DFT results

Compound	Space group	System	Functional	Electronic density of states near the Fermi level (within about 0.4 eV) [states/eV per atom]
tetragonal La2CoPd3Ge4	P4mm, #99	Y dopant on a La site (18-fold site), 1 of 8 replaced	HSE12	0.420
Pt2Si	I4/mmm	Li substituting for Pt, 1 in 32	HSE	0.229
Sc2Ir5P2	P4/mmm	neutral Ir vacancy (12-fold site), 36-atom cell	N12	0.430
hcp Ru	P63/mmc	Ga substituting for Ru, 1 in 36	GGA-PBEsol	0.822